Calculated properties

With PBE, we obtain for tetragonal O6PbSr2Zr (P4/mmm) a lowest zone-centre optic mode frequency (negative when imaginary) of -172.1 1/cm.
Calculations on Li2CO3 (C2/m) with PBEsol yield a lowest zone-centre optic mode frequency (negative when imaginary) of -125.5 1/cm, an average high-frequency dielectric constant of 2.688 and a directionally averaged long-wavelength refractive index of 1.639. Experimentally, Li2CO3 (monoclinic, C2/c) has a refractive index of 1.43 (at 589 nm, lower of two listed values).
Calculations on tetragonal Al5CrCuW (P4/mmm) with SevenNet-l3i5 (machine-learned potential) yield a lowest zone-centre optic mode frequency (negative when imaginary) of 95.36 1/cm.
With PBE+D4, we obtain for rhombohedral ordered In0.5Ga0.5N (R-3m) a lowest zone-centre optic mode frequency (negative when imaginary) of 127.8 1/cm.
Calculations on rhombohedral La2NiSe6Zn (R-3) with PET-OMAD-S (machine-learned potential) yield a lowest zone-centre optic mode frequency (negative when imaginary) of 52.37 1/cm.
Calculations on monoclinic AlHgInO2Se2 (C2) with SevenNet-l3i5 (machine-learned potential) yield a lowest zone-centre optic mode frequency (negative when imaginary) of -29.30 1/cm.
Calculations on fluorite zirconia (at 12 gigapascals) with PBEsol yield a lowest zone-centre optic mode frequency (negative when imaginary) of 292.9 1/cm.
With PBE, we obtain for silicon-XII a lowest zone-centre optic mode frequency (negative when imaginary) of 129.7 1/cm.
With PBEsol, we obtain for tetragonal Hf3O8Sn (P-4m2) a lowest zone-centre optic mode frequency (negative when imaginary) of -51.14 1/cm and an average high-frequency dielectric constant of 5.169.
Calculations on hexagonal close-packed silver with PBEsol+D3(BJ) yield a lowest zone-centre optic mode frequency (negative when imaginary) of 79.20 1/cm.
With PBEsol, we obtain for TlSe-type thallium indium disulfide a lowest zone-centre optic mode frequency (negative when imaginary) of 13.05 1/cm.
With LDA, we obtain for cubic tin(IV) iodide (SnI4) (P-43m) a lowest zone-centre optic mode frequency (negative when imaginary) of 35.81 1/cm.
With r²SCAN, we obtain for trigonal ordered Cd0.5Zn0.5S0.75Se0.25 (P3m1) (lattice fixed to that of Mg2Zn2S3Se) a lowest zone-centre optic mode frequency (negative when imaginary) of 28.26 1/cm.
Calculations on trigonal vanadium disulfide (VS2) (P-3m1) (lattice fixed to that of SnS2) with PBE+D3(BJ) yield a lowest zone-centre optic mode frequency (negative when imaginary) of -199.3 1/cm.
Calculations on wurtzite aluminum antimonide with PBEsol yield a lowest zone-centre optic mode frequency (negative when imaginary) of 44.28 1/cm.
With PBE, we obtain for K5RbS6 (Amm2) a lowest zone-centre optic mode frequency (negative when imaginary) of 67.48 1/cm.
Calculations on trigonal Cd2Ga2O5 (P-3m1) (at 4 gigapascals) with LDA yield a lowest zone-centre optic mode frequency (negative when imaginary) of 57.92 1/cm.
With PET-MAD-S 1.6 (machine-learned potential), we obtain for monoclinic ordered PbGe0.5Si2.5 (Cm) a lowest zone-centre optic mode frequency (negative when imaginary) of 51.57 1/cm.
Calculations on monoclinic Ge4O8PbW (P2/m) with PET-MAD-S 1.6 (machine-learned potential) yield a lowest zone-centre optic mode frequency (negative when imaginary) of -78.30 1/cm.
With PBEsol, we obtain for cubic LuNSc3 (Pm-3m) a lowest zone-centre optic mode frequency (negative when imaginary) of 146.1 1/cm.
Calculations on rutile TiO2 (P42/mnm) (+3% biaxial strain in the (100) plane) with LDA yield a lowest zone-centre optic mode frequency (negative when imaginary) of -65.76 1/cm.
With MACE-MPA-0 (machine-learned potential), we obtain for orthorhombic PtSiW (Cmcm) (remark: doubtful: it relaxed to a cell whose proportions differ from the given one's by over 8%) a lowest zone-centre optic mode frequency (negative when imaginary) of 29.64 1/cm.
Calculations on δ-AuSn (P63/mmc) with PW91 yield a lowest zone-centre optic mode frequency (negative when imaginary) of 57.49 1/cm.
Calculations on L12 Fe3Pt (at 6 gigapascals) with MACE-MPA-0 (machine-learned potential) yield a lowest zone-centre optic mode frequency (negative when imaginary) of 136.4 1/cm.
Calculations on hcp Au (P63/mmc) (-1.6% biaxial strain in the (11-20) plane) with EAM (force field) yield a lowest zone-centre optic mode frequency (negative when imaginary) of 45.67 1/cm.
Calculations on orthorhombic O2SnZn (Imma) with SevenNet-0+D3(BJ) (machine-learned potential) yield a lowest zone-centre optic mode frequency (negative when imaginary) of 42.68 1/cm.
With LDA, we obtain for hexagonal ordered Sn0.5Ge0.5 (P6_3mc) (-1.6% strain applied along the [11-20] axis) a lowest zone-centre optic mode frequency (negative when imaginary) of 39.61 1/cm.
Calculations on trigonal CHfTa (P3m1) with r²SCAN yield a lowest zone-centre optic mode frequency (negative when imaginary) of 109.8 1/cm.
Calculations on NbAs (I41md) (-2.4% biaxial strain in the (001) plane) with PBE yield a lowest zone-centre optic mode frequency (negative when imaginary) of 145.4 1/cm.
Calculations on cubic titanium orthosilicate (TiSiO4) (F-43m) with PBE yield a lowest zone-centre optic mode frequency (negative when imaginary) of 25.41 1/cm.
Calculations on orthorhombic CoCuSn2 (Pnnm) with SevenNet-0 (machine-learned potential) yield a lowest zone-centre optic mode frequency (negative when imaginary) of 47.43 1/cm.
Calculations on tetragonal HfO4V (I-4m2) with PET-OMat-S (machine-learned potential) yield a lowest zone-centre optic mode frequency (negative when imaginary) of -132.1 1/cm.